At the r²SCAN level, La4Ag2C (#12) shows an elastic constant C11 of 54.5 GPa, an elastic constant C12 of 34.9 GPa, an elastic constant C13 of 39.2 GPa, an elastic constant C22 of 58.6 GPa, an elastic constant C23 of 33.4 GPa and an elastic constant C33 of 82.9 GPa.
According to r²SCAN, CaScPd2Ga2 (#164) has a bare intraband plasma frequency ħω_p of 4.90 eV, a minimum unscreened ħω_p over polarizations of 3.90 eV, a lowest plasmon energy of 12.76 eV, a total solar absorptance of an opaque surface of 39 %, a VLT (10 nm film) of 33 % and a width of the photon-energy range with hyperbolic dispersion of 0.25 eV.
At the r2SCAN+rVV10 level, Ba9S2Br14 (P-3) shows a calculated minimum direct band gap of 3.92 eV.
At the r2SCAN+rVV10 level, Cs2LiLaAt6 (Fm-3m) shows a splitting of the top two valence bands of 0.00 eV.